DFT results

* the gas-phase dissociative electron attachment e⁻ + WCl5(AsH3) → WCl4(AsH3)⁻ + Cl: ωB97M-V//ωB97X-D3(BJ) (remark: not checked against measurements; far from the other functionals) minimum energy thermochemically required for the reaction at 0 K 0.24 eV
* gas-phase dissociative electron attachment e⁻ + nPrCOOH → CH2C(O)OH + C2H5⁻, parent molecule: butyric acid: PBE0-D3(BJ)//ωB97X-D3(BJ) (remark: not checked against measurements) minimum energy thermochemically required for the reaction at 0 K 3.87 eV
* dissociative (e,2e) ionization of gas-phase RuF2(CO)2 to CO⁺ and neutral RuF2(CO): r²SCAN-D4//ωB97X-D3(BJ) (remark: not checked against measurements; a ground state's spin is unsure) minimum energy thermochemically required for the reaction at 0 K 15.48 eV
* the gas-phase dissociative ionization e⁻ + CF3C≡CF → CF3CC + F⁺ + 2 e⁻, parent molecule: tetrafluoropropyne: ωB97M-V//ωB97X-D3(BJ) minimum energy thermochemically required for the reaction at 0 K 23.25 eV
* gas-phase DEA reaction WCl3 + e⁻ → WCl2 + Cl⁻: B2GP-PLYP-D3(BJ)//ωB97X-D3(BJ) (remark: not checked against measurements; a ground state's spin is unsure) minimum energy thermochemically required for the reaction at 0 K 0.99 eV
* the gas-phase dissociative electron attachment e⁻ + InMe2(GeH3) → InMe(GeH3) + CH3⁻: ωB97M-V//ωB97X-D3(BJ) (remark: not checked against measurements) minimum energy thermochemically required for the reaction at 0 K 2.64 eV
* the gas-phase dissociative ionization e⁻ + GeH3(NEtMe) → GeH3⁺ + NEtMe + 2 e⁻: B2GP-PLYP-D3(BJ)//ωB97X-D3(BJ) (remark: not checked against measurements) minimum energy thermochemically required for the reaction at 0 K 10.93 eV
* dissociative attachment of a free electron to ScFCl2 (gas phase, products ScCl2⁻ and F): ωB97M-V//ωB97X-D3(BJ) (remark: not checked against measurements) minimum energy thermochemically required for the reaction at 0 K 5.11 eV
* gas-phase ion-pair formation e⁻ + InMe3(NH3) → InMe2(NH3)⁺ + CH3⁻ + e⁻: CCSD(T)//ωB97X-D3(BJ) (remark: not checked against measurements) minimum energy thermochemically required for the reaction at 0 K 7.86 eV
* gas-phase dissociative electron attachment e⁻ + GaMe2(SiCl3) → GaMe(SiCl3)⁻ + CH3: B2GP-PLYP-D3(BJ)//ωB97X-D3(BJ) (remark: not checked against measurements) minimum energy thermochemically required for the reaction at 0 K 0.87 eV
* gas-phase DEA reaction e⁻ + Ge2H4 → GeH2⁻ + GeH2, parent molecule: digermene: ωB97M-V//ωB97X-D3(BJ) (remark: not checked against measurements) minimum energy thermochemically required for the reaction at 0 K 0.52 eV
* gas-phase dissociative ionization e⁻ + GeCl3(OEt) → GeCl3 + OEt⁺ (rearranged) + 2 e⁻: ωB97M-V//ωB97X-D3(BJ) (remark: not checked against measurements) minimum energy thermochemically required for the reaction at 0 K 9.86 eV
* dissociative ionization of gaseous Ru(C2H4)(CO)2 to Ru(CO)2⁺ + C2H4 + 2e⁻ by electron impact: CCSD(T)//ωB97X-D3(BJ) (remark: not checked against measurements; a large triples correction) minimum energy thermochemically required for the reaction at 0 K 9.16 eV
* the gas-phase ion-pair formation e⁻ + NiCp → Ni⁺ + Cp⁻ + e⁻: r²SCAN-D4//ωB97X-D3(BJ) (remark: not checked against measurements) minimum energy thermochemically required for the reaction at 0 K 9.35 eV
* gas-phase reaction e + SnH3(CF3) → SnH2(CF3) + H⁺ + 2e: PBE0-D3(BJ)//ωB97X-D3(BJ) (remark: not checked against measurements) minimum energy thermochemically required for the reaction at 0 K 16.74 eV
* gas-phase DI channel e⁻ + MoO2S → 2e⁻ + MoO2⁺ + S: B2GP-PLYP-D3(BJ)//ωB97X-D3(BJ) (remark: not checked against measurements; spin-contaminated) minimum energy thermochemically required for the reaction at 0 K 13.08 eV
* the gas-phase dissociative ionization e⁻ + RhBr(CO)2 → Rh(CO)2⁺ + Br + 2 e⁻: r²SCAN-D4//ωB97X-D3(BJ) (remark: not checked against measurements; a ground state's spin is unsure) minimum energy thermochemically required for the reaction at 0 K 11.34 eV
* the gas-phase dissociative ionization e⁻ + ZnPh → Zn⁺ + Ph + 2 e⁻: CCSD(T)//ωB97X-D3(BJ) (remark: not checked against measurements) minimum energy thermochemically required for the reaction at 0 K 10.58 eV
* the gas-phase dissociative electron attachment e⁻ + CCl3I → CCl2I + Cl⁻: r²SCAN-D4//ωB97X-D3(BJ) (remark: not checked against measurements) minimum energy thermochemically required for the reaction at 0 K -0.90 eV
* the gas-phase ion-pair formation e⁻ + WO2S → WOS⁺ + O⁻ + e⁻: CCSD(T)//ωB97X-D3(BJ) (remark: not checked against measurements) minimum energy thermochemically required for the reaction at 0 K 13.25 eV
* gas-phase dissociative ionization e⁻ + SiCpMe → SiMe + Cp⁺ + 2 e⁻: CCSD(T)//ωB97X-D3(BJ) (remark: not checked against measurements) minimum energy thermochemically required for the reaction at 0 K 11.41 eV
* gas-phase ion-pair formation e⁻ + AlMe2(dmae) → AlMe(dmae)⁺ + CH3⁻ + e⁻, dmae: 2-dimethylaminoethoxo: ωB97M-V//ωB97X-D3(BJ) (remark: not checked against measurements) minimum energy thermochemically required for the reaction at 0 K 8.52 eV
* H⁻ formation from gas-phase TaH by electron attachment with loss of atomic Ta: r²SCAN-D4//ωB97X-D3(BJ) (remark: not checked against measurements; a ground state's spin is unsure; an atom's spin-orbit lowering may be too small) minimum energy thermochemically required for the reaction at 0 K 1.94 eV
* gas-phase DI channel e⁻ + MoF3Cl2 → 2e⁻ + MoF3Cl⁺ + Cl: PBE0-D3(BJ)//ωB97X-D3(BJ) (remark: not checked against measurements) minimum energy thermochemically required for the reaction at 0 K 11.74 eV
* dissociative (e,2e) ionization of gas-phase W(CO)4(N2) to N2⁺ and neutral W(CO)4: PBE0-D3(BJ)//ωB97X-D3(BJ) (remark: not checked against measurements) minimum energy thermochemically required for the reaction at 0 K 16.83 eV
* gas-phase dissociative electron attachment e⁻ + Mo(CO)(CNMe) → Mo(CO)⁻ + CNMe, CNMe: methyl isocyanide: r²SCAN-D4//ωB97X-D3(BJ) (remark: not checked against measurements; a ground state's spin is unsure) minimum energy thermochemically required for the reaction at 0 K 1.22 eV
* the gas-phase dissociative ionization e⁻ + SnF(NH2) → Sn(NH2)⁺ + F + 2 e⁻: B2GP-PLYP-D3(BJ)//ωB97X-D3(BJ) (remark: not checked against measurements) minimum energy thermochemically required for the reaction at 0 K 11.77 eV
* gas-phase reaction e + CHFCl2 → CHFCl + Cl⁺ + 2e: B2GP-PLYP-D3(BJ)//ωB97X-D3(BJ) (remark: this method's mean absolute error is over its lab check's limit) minimum energy thermochemically required for the reaction at 0 K 16.20 eV
* gas-phase dissociative ionization e⁻ + TaCl3(NEtMe) → TaCl3⁺ + NEtMe + 2 e⁻: PBE0-D3(BJ)//ωB97X-D3(BJ) (remark: not checked against measurements) minimum energy thermochemically required for the reaction at 0 K 11.34 eV
* the gas-phase dissociative electron attachment e⁻ + GeMe3Cl → GeMe2Cl⁻ + CH3: ωB97M-V//ωB97X-D3(BJ) (remark: not checked against measurements) minimum energy thermochemically required for the reaction at 0 K 1.36 eV
* gas-phase dissociative ionization e⁻ + MoMeF → MoF⁺ + CH3 + 2 e⁻: B2GP-PLYP-D3(BJ)//ωB97X-D3(BJ) (remark: not checked against measurements) minimum energy thermochemically required for the reaction at 0 K 10.34 eV
* the gas-phase ion-pair formation e⁻ + SiF2(OiPr) → SiF(OiPr)⁺ + F⁻ + e⁻: B2GP-PLYP-D3(BJ)//ωB97X-D3(BJ) (remark: not checked against measurements) minimum energy thermochemically required for the reaction at 0 K 10.25 eV